PBEsol on r²SCAN+rVV10 geometries predicts that a freestanding (111)-oriented ZrO2 thin film 6 cation layers thick, cut from the ferroelectric orthorhombic Pca2_1 phase (P along [001], 1×2 supercell, 2 each of OH⁻ on the (+) polar surface and H⁺ on the (−) polar surface, Zr-site doping with 2 Al plus 1 O vacancy per 92 Å² supercell, Al in cation layer 1 counted from the (+) surface) (remark: not checked against measurements; includes a lasting rearrangement of the host) has a solution energy (taking up corundum and giving off monoclinic ZrO2) of 0.306 eV per Al.